We ran PBE0-D3(BJ) on gaseous LuH3 and found that its Lu-H bond distance, center to ligand is 1.938 Å, its IAO net atomic charge on the central lutetium atom is 1.31 e and its Bader partial charge on the Lu centre is 1.99 e.